Calculated properties

H interstitial in amorphous InGaZnO<sub>4</sub>, charge +1, as a hydroxyl whose O is bonded to Zn at 1.94 Å, In at 2.09 Å, with the next O 1.91 Å from H / DFT-r2SCAN (remark: a learned potential made the glass; this method's wavenumbers just missed their lab check) / harmonic O-H stretch wavenumber 3586 cm-1 / O-H bond length 0.972 Å / Bader charge of H 0.61 e
amorphous indium gallium zinc oxide (In:Ga:Zn = 4:1:1 in atomic ratio) with interstitial hydrogen, charge +1, as a hydroxyl whose O is bonded to In at 2.15 Å, In at 2.19 Å, In at 2.31 Å, with the next O 1.72 Å from H / DFT-r2SCAN (remark: a learned potential made the glass; this method's wavenumbers just missed their lab check) / harmonic O-H stretch wavenumber 3148 cm-1 / O-H bond length 0.993 Å / Bader charge of H 0.63 e
H interstitial in an amorphous In-Zn mixed oxide (In:Zn = 1:3 by moles of metal), charge -1, as a hydroxyl whose O is bonded to Zn at 1.99 Å, In at 2.22 Å, Zn at 2.42 Å, with the next O 1.75 Å from H / DFT-r2SCAN (remark: a learned potential made the glass; this method's wavenumbers just missed their lab check) / harmonic O-H stretch wavenumber 3433 cm-1 / O-H bond length 0.978 Å / Bader charge of H 0.59 e
H interstitial in an amorphous In-Zn mixed oxide (In:Zn = 1:1 by moles of metal), charge -1, as a hydroxyl whose O is bonded to In at 2.16 Å, In at 2.18 Å, with the next O 1.74 Å from H / DFT-r2SCAN (remark: a learned potential made the glass; this method's wavenumbers just missed their lab check) / harmonic O-H stretch wavenumber 3312 cm-1 / O-H bond length 0.986 Å / Bader charge of H 0.59 e